Simulation summary

Cu1 Ge2 Hf2 P1 S1 (P4/nmm) / DFT-r2SCAN / density: 9.19 g/cm³ / energy above competing phases: 32 meV/atom / cohesive energy: 5.27 eV/atom / states at Fermi level: 0.16 per eV per atom
LiCrF6 (P-1), (011) surface / r2SCAN+U+rVV10 / surface energy: 0.18 J/m2